First-principles data

At the r2SCAN meta-GGA level, the Sc-Rh-Ir compound ScRh$_{6}$Ir (space group P4/mmm, no. 123) shows a reflectance (450 nm) of 69 %, a reflectance (550 nm) of 76 %, a reflectance (633 nm) of 77 % and a reflectance (650 nm) of 76 %.